Simulation summary

When Ti2Co7 (Fmmm) is calculated with DFT (PBEsol), the longitudinal acoustic velocity (polycrystalline average) is 6.139 km/s, the polycrystalline transverse sound velocity is 2.972 km/s and the Debye temperature (elastic) is 441.3 K.
We ran DFT (PBEsol) on beta-FeB (Pnma, #62) and found that its longitudinal acoustic velocity (polycrystalline average) is 8.447 km/s, its polycrystalline transverse sound velocity is 4.512 km/s and its Debye temperature (elastic) is 759.5 K.
We ran MACE-MPA-0 (machine-learned potential) on fluorite-type LaH₂ and found that its longitudinal acoustic velocity (polycrystalline average) is 4.888 km/s, its polycrystalline transverse sound velocity is 2.733 km/s and its Debye temperature (elastic) is 369.1 K. In the lab, LaH2 (Fm-3m) shows a Debye temperature of 243 K.
When orthorhombic GaCo₃ (Cmcm, #63) (constrained to the Co₃Si lattice) is calculated with DFT (PBEsol), the longitudinal acoustic velocity (polycrystalline average) is 6.210 km/s, the polycrystalline transverse sound velocity is 2.792 km/s and the Debye temperature (elastic) is 430.5 K.
When cubic RuTa₁₅ (Pm3̄m, #221) is calculated with PET-OMAD-S (machine-learned potential), the longitudinal acoustic velocity (polycrystalline average) is 3.748 km/s, the polycrystalline transverse sound velocity is 1.519 km/s and the Debye temperature (elastic) is 197.8 K.
We ran PET-OMAD-S (machine-learned potential) on cubic SnSTe (F4̄3m, #216) and found that its longitudinal acoustic velocity (polycrystalline average) is 3.131 km/s, its polycrystalline transverse sound velocity is 1.516 km/s and its Debye temperature (elastic) is 168.1 K.
When trigonal Ga₂AlIn₃P₃Sb₃ (P31c, #159) is calculated with PET-MAD-S 1.6 (machine-learned potential), the longitudinal acoustic velocity (polycrystalline average) is 4.424 km/s, the polycrystalline transverse sound velocity is 2.469 km/s and the Debye temperature (elastic) is 271.8 K.
We ran EAM (force field) on Ni3Ag (Pm-3m) and found that its longitudinal acoustic velocity (polycrystalline average) is 4.324 km/s, its polycrystalline transverse sound velocity is 2.006 km/s and its Debye temperature (elastic) is 287.2 K.